Computed values

When NbSiC2 (R3m) is calculated with MACE-MPA-0 (machine-learned potential), the shear modulus (Hill average) is 67.80 GPa, the Young's modulus (Hill average) is 177.9 GPa, the elastic constant C11 is 252.9 GPa, the elastic constant C12 is 103.4 GPa, the elastic constant C13 is 112.5 GPa and the elastic constant C33 is 254.9 GPa. We ran SevenNet-0 (machine-learned potential) on Cu4GeSiO8 (I-4) (remark: doubtful: it relaxed to a cell whose proportions differ from the given one's by over 8%) and found that its shear modulus (Hill average) is 19.99 GPa, its Young's modulus (Hill average) is 56.59 GPa, its elastic constant C11 is 157.1 GPa, its elastic constant C12 is 123.6 GPa, its elastic constant C13 is 96.99 GPa and its elastic constant C33 is 108.0 GPa.